DFT results

Formula & Symmetry & Case & Theory & Remark & Result \\
\hline
iron telluride Fe$_{3}$Te$_{4}$ & C2/c, no. 15 & (311) surface plane & r2SCAN & perhaps lowered by a distortion & surface energy per unit area 0.38 J m-2 \\
indium tantalum fluoride In$_{4}$TaF$_{9}$ & P$\bar{4}$3m, no. 215 & - & HSE06 & - & computed smallest direct gap 1.74 eV \\
BiSiAsO$_{5}$ & P$\bar{1}$, no. 2 & - & r2SCAN & - & compression modulus 16 GPa \\
CrCa$_{16}$Cs$_{15}$I$_{16}$Br$_{32}$ & Cm, no. 8 & - & r2SCAN0 & - & density 3.83 g/cm3; signed distance to the hull of all other phases (positive above) 23 meV/atom \\
WTaHf$_{3}$Si$_{3}$N & P$\bar{3}$1m, no. 162 & (2$\bar{1}$$\bar{1}$1) surface plane & r2SCAN & - & surface energy per unit area 2.43 J m-2 \\
Ho2ScHfRe6Os2 & P3m1 & (10-10) surface & PBEsol & - & surface energy per unit area 2.60 J m-2 \\
Sn$_{12}$PtGe$_{11}$O$_{48}$ & Cmmm, no. 65 & - & B3LYP & - & E$_{f}$ -1.56 eV per atom \\
Ga$_{5}$Ba$_{3}$KSe$_{10}$Cl$_{2}$ & P1, no. 1 & - & G₀W₀@r2SCAN (with r2SCAN's spin-orbit coupling added) & - & computed direct QP gap (G₀W₀+SOC) 3.93 eV; computed E$_{g}$,dir − E$_{g}$ (G0W0+SOC) 0.04 eV \\